First-principles data

Compound  Functional  Remark  log₁₀ of the desorption rate coefficient in s⁻¹ at 200 °C  log₁₀ of the desorption rate coefficient in s⁻¹ at 300 °C  log₁₀ of the desorption rate coefficient in s⁻¹ at 400 °C
Al(CH3CH(CH2)CH3)Cl2 adsorbed on Al/Ni-terminated NiAl(110)  detailed balance with unit sticking on rev-vdW-DF2  this method missed its lab check on binding energies  -0.4  2.8  5.0